- TiNbGeC (P63mc): hybrid DFT (HSE06) density of states within about 0.2 eV of the Fermi level 0.417 states/eV per atom
- ordered Sc0.5Al0.5N (P4/nmm), at 3 GPa: DFT (PBEsol) volume 9.8 Å³/atom
- RhPt5 (C2/m), +1.2% uniaxial strain along [100]: hybrid DFT (HSE06) (remark: without LO-TO splitting) top optical phonon 207 cm-1
- InGaAl3P5 (Imm2): GFN1-xTB (tight binding) shear modulus (Hill average) 34.26 GPa, Young's modulus (Hill average) 88.52 GPa, Poisson's ratio (Hill average) 0.292, Vickers hardness (empirical estimate) 5.173 GPa, longitudinal speed of sound in a polycrystal 6.130 km/s, transverse speed of sound in a polycrystal 3.323 km/s
- SrZnAsI (R-3m): r2SCAN+rVV10 (remark: doubtful: it includes the strain energy of another functional's geometry) energy of formation -1.28 eV/atom
- NaIn3 (I4/mmm): hybrid DFT (HSE06) energy of formation -0.09 eV/atom
- ordered AlAs0.8Sb0.2 (R3m): GFN1-xTB (tight binding) (remark: without LO-TO splitting) top optical phonon 407 cm-1
- HfPd2Au (I4/mmm): PET-OMat-S (machine-learned potential) energy of formation -0.76 eV/atom
- VCr2Rh9 (P-3m1): DFT (PBEsol) elastic constant C13 130.2 GPa, elastic constant C33 571.5 GPa, elastic constant C44 160.0 GPa, largest spin moment on one atom 1.757 μB, Poisson's ratio (Hill average) 0.235, longitudinal speed of sound in a polycrystal 6.727 km/s
- SiGe4C (P3m1), at 3 GPa: PET-OMat-S (machine-learned potential) lowest optical phonon at the zone centre (negative if imaginary) 60.08 cm⁻¹
- ZnInGaSe3Te (P1): PET-OMAD-S+D3(BJ) (machine-learned potential) energy of formation -0.46 eV/atom
- Ba2TaSnO6 (P4/mmm), -1.5% uniaxial strain along [110]: HISS density of states within about 0.2 eV of the Fermi level 0.082 states/eV per atom, energy relative to the unstrained cell 2.408 meV/atom, uniaxial stress, positive in tension -3.663 GPa
- ordered Cd0.2Zn0.8Te (R3m): revPBE0+SOC calculated band gap 2.33 eV
- AlSCl (P3m1): DFT (PBEsol) calculated band gap 3.56 eV
- CaZn4 (I4/mmm), on the lattice of CaAl4: DFT (r2SCAN) resistivity from phonons at 300 K (in the basal plane) 19.00 μΩ cm, resistivity from phonons at 300 K (along c) 24.31 μΩ cm, electron-phonon coupling constant λ 0.831, electrons' mean free path at 300 K 4.973 nm
- rock-salt indium monoselenide, +1% uniaxial strain along [001]: DFT (LDA) density of states within about 0.2 eV of the Fermi level 0.495 states/eV per atom, mean Fermi velocity 8.516 10⁵ m/s, energy relative to the unstrained cell 0.578 meV/atom, uniaxial stress, positive in tension 0.648 GPa
- CaCuRuGe2 (I-4m2): DFT (PBEsol) resistivity times mean free path, ρλ (in the basal plane) 12.15 10⁻¹⁶ Ω m², resistivity times mean free path, ρλ (along c) 19.36 10⁻¹⁶ Ω m², Poisson's ratio (Hill average) 0.308, longitudinal speed of sound in a polycrystal 4.870 km/s, transverse speed of sound in a polycrystal 2.564 km/s, elastic Debye temperature 330.6 K
- ordered In0.2Ga0.8N (I-4m2): DFT (r2SCAN) density 6.343 g/cm³, mean distance to the nearest neighbour 1.974 Å, lattice constant a 3.242 Å, lattice constant c 23.10 Å, mean distance from the N site to its 4 nearest neighbours 1.992 Å
- BeCd2Se3 (P3m1): M06-SX calculated band gap 2.00 eV
- ordered Ba0.75Ca0.25O (Pm-3m): DFT (r2SCAN) calculated band gap 2.45 eV
- CoZrF6 (R-3), at 3 GPa: DFT (r2SCAN) net moment 0.38 μB/atom
- monoclinic copper germanium sulfide (Cc): MACE-MPA-0 (machine-learned potential) volume 18.7 Å³/atom
- Ga2AlBN4 (P-42m), +1.5% biaxial strain in the (001) plane: MS2 energy relative to the unstrained cell 4.512 meV/atom, mean in-plane stress, positive in tension 4.995 GPa
- GdFClI (R3m): rVV10 shear modulus (Hill average) 15.59 GPa, Young's modulus (Hill average) 40.48 GPa, elastic constant C11 96.71 GPa, elastic constant C12 45.65 GPa, elastic constant C13 11.50 GPa, elastic constant C33 31.88 GPa
- SrB2PtO6 (R-3), at 6 GPa: PET-MAD-S 1.6 (machine-learned potential) volume 11.0 Å³/atom
- CaFe2O3 (Immm): DFT (PBEsol) volume 10.7 Å³/atom
- CaNiPdSi2 (I-4m2): DFT (PBEsol) density of states within about 0.2 eV of the Fermi level 0.567 states/eV per atom, shear modulus (Hill average) 51.94 GPa, Young's modulus (Hill average) 135.7 GPa, elastic constant C11 183.2 GPa, elastic constant C12 63.13 GPa, elastic constant C13 93.34 GPa
- yttrium niobate (P2/c), +2.4% uniaxial strain along [100], other dimensions held: hybrid DFT (HSE06) mean distance to the nearest neighbour 1.970 Å, shortest distance from O to its first shell of neighbours 1.852 Å, longest distance from O to its first shell of neighbours 1.974 Å
- TaW2N3 (R32): DFT (r2SCAN) bulk modulus 385 GPa
- lanthanum chromate(V) (I41/a): vdW-DF2 net moment 0.17 μB/atom
- CoNiGeSi (Pmn21): HSE03+SOC (remark: doubtful) density of states within about 0.2 eV of the Fermi level 0.199 states/eV per atom
- SnHg4Se5 (I-4), on the lattice of SnCd4Se5: DFT (PBEsol) (remark: without LO-TO splitting) top optical phonon 174 cm-1